1. BaAg<sub>5</sub>(0001) (P6/mmm)/Sr<sub>4</sub>As<sub>2</sub>O(001) (I4/mmm) contact: r²SCAN+rVV10 with HSE06 band edges (remark: this method failed a lab check: a barrier's change between two metals on one substrate) electron injection barrier 0.41 eV, hole injection barrier 1.34 eV
2. copper monotelluride (001) (Pmmn)/aluminum fluoride (0001) (R-3c) contact: r²SCAN+rVV10 with HSE06 band edges (remark: this method failed a lab check: a barrier's change between two metals on one substrate) electron injection barrier 2.19 eV, hole injection barrier 8.56 eV